Simulation summary

We ran DFT-r2SCAN on zinc incorporated on the iron sublattice in KLaFe₂O₆ (P4/mmm) (1/8 substitution) and found that its DOS near E_F (about ±0.4 eV) is 0.112 states/eV per atom, its total spin moment m_s of the cell is 25.98 Bohr magnetons and its largest single-site spin moment (m_max) is 3.346 Bohr magnetons.

We ran DFT (LDA) on lead incorporated on the silver sublattice in Ag₂IrF₆ (P3̄1m) (x_Pb = 25%) and found that its DOS near E_F (about ±0.4 eV) is 0.742 states/eV per atom, its spin polarisation near the Fermi level is -12.52 %, its total spin moment m_s of the cell is 0.706 Bohr magnetons and its largest single-site spin moment (m_max) is 0.159 Bohr magnetons.

We ran DFT-r2SCAN on Zr₆C₃O₂ (C2/m) and found that its DOS near E_F (about ±0.4 eV) is 0.293 states/eV per atom.

When a neutral vacancy on the selenium sublattice (site 1 of 3) in La₆CuSe₅ (C2/m) (calculated in a cell of 36 atoms) is calculated with DFT-r2SCAN, the DOS near E_F (about ±0.4 eV) is 0.683 states/eV per atom.

We ran DFT-PBEsol on antimony incorporated on the silicon sublattice in SrRh₂SiGe (Cmme) (1/6 substitution) and found that its DOS near E_F (about ±0.4 eV) is 0.540 states/eV per atom.

When a neutral helium interstitial defect in In₃Sn₃Se₈ (R3̄m) (calculated in a cell of 28 atoms) is calculated with r²SCAN+D3(BJ), the DOS near E_F (about ±0.4 eV) is 0.358 states/eV per atom.

We ran DFT-PBEsol on Ir3PtGa4 (P4/mmm) and found that its DOS near E_F (about ±0.4 eV) is 0.260 states/eV per atom.

We ran DFT (LDA) on a neutral vacancy on the bismuth sublattice in La₂Pd₂Bi (P4/mbm) (calculated in a cell of 30 atoms) and found that its DOS near E_F (about ±0.4 eV) is 0.633 states/eV per atom.

When a neutral vanadium self-interstitial in V₂Te₃ (R3̄c) (calculated in a cell of 30 atoms) is calculated with DFT-r2SCAN, the DOS near E_F (about ±0.4 eV) is 0.692 states/eV per atom, the spin polarisation near the Fermi level is 4.30 %, the total spin moment m_s of the cell is 2.157 Bohr magnetons and the largest single-site spin moment (m_max) is 2.430 Bohr magnetons.

When a neutral N interstitial in Sc2SnN (P63/mmc) (32-atom cell) is calculated with DFT-PBEsol, the DOS near E_F (about ±0.4 eV) is 0.352 states/eV per atom.

We ran rev-vdW-DF2 on Zr substituting for Ta in 1T-TaS2 (P-3m1) (11.1% Zr) and found that its DOS near E_F (about ±0.4 eV) is 0.451 states/eV per atom.

We ran DFT-r2SCAN on a neutral vacancy on the palladium sublattice (4-fold site) in Pd₂P (P31m) (calculated in a cell of 27 atoms) and found that its DOS near E_F (about ±0.4 eV) is 0.501 states/eV per atom.

When palladium incorporated on the cobalt sublattice in B2 CoSi (1/16 substitution) is calculated with DFT-r2SCAN, the DOS near E_F (about ±0.4 eV) is 0.395 states/eV per atom, the spin polarisation near the Fermi level is -47.29 % and the largest single-site spin moment (m_max) is 1.005 Bohr magnetons.

When Li substituting for Ag (site 1 of 3) in Sr2Ag4SnGe3 (C222) (1 in 12) is calculated with DFT-PBEsol, the DOS near E_F (about ±0.4 eV) is 0.414 states/eV per atom.

When NiP₂ (Pnnm) is calculated with DFT (LDA), the DOS near E_F (about ±0.4 eV) is 0.272 states/eV per atom.

When antimony incorporated on the sulfur sublattice in Ti₂S₃ (R3̄) (1/18 substitution) is calculated with DFT-HSE06, the DOS near E_F (about ±0.4 eV) is 0.370 states/eV per atom.

We ran DFT (LDA) on a neutral vacancy on the germanium sublattice in Ti₂V₂GeSi (P4mm) (calculated in a cell of 24 atoms) and found that its DOS near E_F (about ±0.4 eV) is 0.807 states/eV per atom.

We ran r²SCAN+rVV10 on tungsten incorporated on the titanium sublattice in L12 TiPd₃ (Pm3̄m) (1/8 substitution) and found that its DOS near E_F (about ±0.4 eV) is 0.965 states/eV per atom.

We ran DFT-PBEsol on carbon incorporated on the nitrogen sublattice in Hf₃GaN₂ (P6₃/mmc) (1/16 substitution) and found that its DOS near E_F (about ±0.4 eV) is 0.391 states/eV per atom.

When a neutral vacancy on the nitrogen sublattice (site 1 of 7) in Zr₄Mo₄CN₇ (Pm) (calculated in a cell of 32 atoms) is calculated with DFT-HSE06, the DOS near E_F (about ±0.4 eV) is 0.289 states/eV per atom.

We ran DFT-PBEsol on Fe2Ru4MgGa (P4/mmm) and found that its DOS near E_F (about ±0.4 eV) is 0.851 states/eV per atom, its spin polarisation near the Fermi level is 31.74 % and its largest single-site spin moment (m_max) is 2.569 Bohr magnetons.

We ran DFT-HSE06 on cadmium incorporated on the magnesium sublattice (12-fold site) in Mg₆ZnIn₂ (P6̄2m) (1/18 substitution) and found that its DOS near E_F (about ±0.4 eV) is 0.342 states/eV per atom.

When a neutral copper antisite on the scandium site (next to 3 Cu, 4 Ni and 1 Pd) in Sc₄PdNi₂Cu (R3̄m) (calculated in a cell of 32 atoms) is calculated with DFT-r2SCAN, the DOS near E_F (about ±0.4 eV) is 0.630 states/eV per atom.

We ran HISS on a neutral carbon interstitial defect in YGe (C2/c) (calculated in a cell of 32 atoms) and found that its DOS near E_F (about ±0.4 eV) is 0.438 states/eV per atom.

We ran DFT-HSE06 on silicon incorporated on the aluminum sublattice in Ni₅Al₂Ge (C2/m) (1/8 substitution) and found that its DOS near E_F (about ±0.4 eV) is 0.352 states/eV per atom.

When PtPdAg₁₄ (Amm2) is calculated with HSE03, the DOS near E_F (about ±0.4 eV) is 0.267 states/eV per atom.

When tungsten incorporated on the bismuth sublattice (site 1 of 2) in InBi₄Te₇ (P3̄m1) (x_W = 25%) is calculated with rVV10, the DOS near E_F (about ±0.4 eV) is 0.508 states/eV per atom.

We ran DFT-r2SCAN on a neutral vacancy on the barium sublattice (next to 2 Pt and 1 Rh) in Ba₈RhPt₃ (R3̄m) (calculated in a cell of 24 atoms) and found that its DOS near E_F (about ±0.4 eV) is 0.620 states/eV per atom.

We ran optB88-vdW on a neutral Sb-on-Ca antisite in Ca2Pt3Sb (R-3m) (24-atom cell) and found that its DOS near E_F (about ±0.4 eV) is 0.406 states/eV per atom.

When Y₇Pt₃ (P6₃mc) is calculated with HSE03, the DOS near E_F (about ±0.4 eV) is 1.232 states/eV per atom.

When Ti₄Zn₂AlGa₅ (Cm) is calculated with HSE12s, the DOS near E_F (about ±0.4 eV) is 0.309 states/eV per atom and the ΔE_mix vs. Cmmm Ti₂ZnAl₃ and Cmmm Ti₂ZnGa₃ is -2.653 meV per atom.

We ran DFT (LDA) on antimony incorporated on the molybdenum sublattice (site 1 of 2) in TaWMo₂Se₈ (Cm) (1/4 substitution) and found that its DOS near E_F (about ±0.4 eV) is 0.436 states/eV per atom.